half-Heusler ZrCoSb by r2SCAN meta-GGA -> formation energy -0.76 eV per atom